Crystal & System & Method & Remark & Result \\
\hline
Mo–O bond cleavage in MoO2(OH)-OMoO2OH (a cluster model of MoO3) by H2PO4⁻ in aqueous solution & 3 further explicit waters, etchant at 1 mol/L, a path on which the metal first binds the new group & ωB97M-V/C-PCM//B3LYP-D4 & this method missed its lab check; the vibrations don't confirm a saddle; the metal has fewer neighbors than in many solids, so may react far more easily than its film; the metal may hold too few waters; ωB97M-V's barriers on metals are below measured ones; forms with a further bridge, which can be much lower, were left out & effective activation Gibbs energy at 25 °C (maximum rise above the lowest preceding minimum, reactants included) 39.9 kJ/mol; per-bond log10 TST rate (rate in s⁻¹) for 1 M etchant at T = 25 °C 5.8 \\
CH3CCH* → CH3CC* + H* on Mo(111) & - & RPBE//rev-vdW-DF2 & - & forward activation barrier from the adsorbed reactant 0.55 eV; transition-state energy relative to the gas-phase reactant -1.48 eV \\
cubic boron nitride & As interstitial, charge -1, no free-carrier scattering, 1e20 defects/cm³ & PBEsol (partly with r²SCAN force constants) + T-matrix and Boltzmann transport & the same calculation in r2SCAN missed its lab check on dopants that give free carriers; the defect's scattering is probably a little low; from a small supercell, whose images affect the defect strongly & LTC at room temperature with the defect modelled as massless and altering only the interatomic force constants 338 W m-1 K-1 \\
CHCHCCCHCHCC* → CCCHCHCC* + C2H2* on Al/Ir-terminated IrAl(110) & - & RPBE//rev-vdW-DF2 & not checked against measurements & reaction energy with each species adsorbed separately 0.05 eV \\
In-Ga-Zn oxide (amorphous, 4:2:3 metal atomic ratio) & Zn atom (bonded to 4 O; 2.67 Å from the defect) at an O vacancy (charge 0; the missing O was bonded to 2 In and 1 Ga; nearest metals Ga at 1.4 Å, In at 1.8 Å, In at 2.3 Å, Zn at 2.7 Å and Zn at 3.4 Å) & r²SCAN & such values missed their lab check; a learned potential made the glass & C_Q(⁶⁷Zn) 18.0 MHz; EFG asymmetry parameter η 0.67 \\
the reaction Al(C2H5)2(Cp)* → Al(C2H5)2* + (Cp)* on Al-terminated Al3Ti(110) & - & harmonic transition-state theory on r²SCAN+rVV10//rev-vdW-DF2 & the same calculation in rev-vdW-DF2 missed its lab check on barriers; the barrier may be far too high, as the path may not begin at the reactant's lowest pose; DFT didn't follow the whole path & log10 of the forward rate constant in s⁻¹ at 200 °C 6.6; log10 of the forward rate constant in s⁻¹ at 300 °C 7.8; log10 of the forward rate constant in s⁻¹ at 400 °C 8.7; log₁₀(k_−1/s⁻¹), reverse step, per site with θ = 1 for each reacting adsorbate, T = 300 °C 2.6; log10 of the reactive sticking coefficient at 300 °C -1.3 \\
pristine (-111) facet of monoclinic-phase ZrO2 & ordered monolayer of the sulfonic acid C18H38O3S (R-SO3H → RSO3* + H*, R = octadecyl, H* on a surface anion), 2.25 molecules per nm², 1 per cell & r²SCAN+rVV10 on rev-vdW-DF2 geometries & not checked against measurements & reaction energy per molecule relative to the uncoated surface and gas-phase molecules (negative = favorable) -4.72 eV \\
In-Ga-Zn oxide (amorphous, 3:1:2 metal atomic ratio) & In atom (with a share of the trapped electrons; neighbours O at 2.23, 2.34, 2.36 and 2.60 Å; nearest metal In at 3.09 Å; 1.5 Å from the defect) at an O vacancy holding one H (charge -1; as H on metal; the missing O was bonded to 3 In; nearest metals In at 1.5 Å, In at 2.2 Å, Ga at 2.5 Å, In at 2.7 Å and In at 3.5 Å) & r²SCAN & not checked against measurements; a learned potential made the glass; it may ionize in a larger cell; metals trap two of the electrons, and in HSE06 such forms are almost never as stable as charge +1; includes a lasting rearrangement of the glass; without the cell's charged background, about 0.2 eV higher per unit of positive charge; with the core hole its sign may differ & initial-state contribution to the In 1s binding energy shift from the average over In atoms in the defect-free film 0.53 eV; initial-state chemical shift of the In 1s XPS binding energy from the same atom's defect-free value 0.61 eV \\